- glassy InGaZnO4, H atom (neighbours Zn at 1.75 Å (which has 3 O), In at 2.01 Å (4 O); nearest O at 2.70 and 2.78 Å) at an O vacancy holding one H (charge +1; as H on metal; the missing O was bonded to 1 In and 2 Zn; nearest metals Zn at 2.0 Å, In at 2.1 Å, Zn at 2.3 Å, Ga at 2.8 Å and Ga at 3.0 Å): DFT-r2SCAN (remark: such values missed their lab check, which had only other elements; a learned potential made the glass) ²H quadrupole coupling constant C_Q 0.049 MHz, quadrupolar asymmetry parameter η_Q 0.16